DFT results

* orthorhombic NiSi [Pmmn], shear strain of +2.25% between the [001] and [010] directions: r2SCAN mean distance to the closest neighbouring atom 2.333 angstrom, min. Si–1NN distance 2.333 angstrom, largest Si–ligand distance in the first coordination shell 2.385 angstrom
* cubic C6Cs2FeLiN6 [Fm-3m]: MS1 formation energy from the elements -0.18 eV/atom
* triclinic AgAu3O4 [P-1], ordered P-1 structure with 46% unlike-atom pairs: r2SCAN (remark: doubtful) formation energy from the elements -0.17 eV/atom
* Zr4NbC4 [I4/m]: LDA (VWN) N(E) within ~0.2 eV of EF 0.474 states/eV per atom
* trigonal Cs2F6Fe [P-3m1], (10-11)-layered antiferromagnetic order: LDA largest on-site spin moment 3.211 μB
* orthorhombic Al2FeLa3O9 [Cmmm], +1.6% strain along the [010] axis, no transverse cell relaxation: AM05 N(E) within ~0.4 eV of EF 0.178 states/eV per atom, spin polarization P close to the Fermi level -47.15 %, largest on-site spin moment 3.428 μB
* monoclinic Cu7Sn3 [C2/m]: MACE-MPA-0 (machine-learned potential) cell volume per atom 15.3 Å^3/atom
* tetragonal Pd8SSe [P-4], [100] axis strained uniaxially by -0.8%: SevenNet-l3i5 (machine-learned potential) ΔE vs. the undeformed cell 0.323 meV per atom, uniaxial stress σ (positive in tension) -0.820 GPa
* monoclinic Hf5Mo6Ti3 [Pm]: PET-OMat-S (machine-learned potential) formation energy from the elements 0.04 eV/atom
* 4H-SnS2 [P63mc], at 2 GPa: MACE-MPA-0+D3(BJ) (machine-learned potential) cell volume per atom 21.3 Å^3/atom
* V2GaC [P63/mmc], +1% uniaxial strain along [1-100]: PBEsol N(E) within ~0.2 eV of EF 0.560 states/eV per atom, ΔE vs. the undeformed cell 1.065 meV per atom, uniaxial stress σ (positive in tension) 3.009 GPa
* α-AgGaO2 [R-3m], +0.8% uniaxial strain along [0001]: HSE06 mean strain normal to the load axis -0.169 %
* hexagonal HfN2SiZr4 [P-6m2]: vdW-DF3-opt2 cell volume per atom 16.4 Å^3/atom
* orthorhombic Co4Si4Zr3 [Immm], biaxially strained by -0.8% in the (001) plane: r2SCAN N(E) within ~0.4 eV of EF 0.640 states/eV per atom, ΔE vs. the undeformed cell 2.161 meV per atom, mean in-plane normal stress in the tension-positive convention -3.163 GPa
* rhombohedral Mg4S5Zn [R3m]: vdW-DF2 hole effective mass (harmonic mean over directions) 0.649 m₀
* hexagonal TeZr [P63mc]: rMS-RPBEl ΔE (vs. P-6m2 phase) 584.9 meV per atom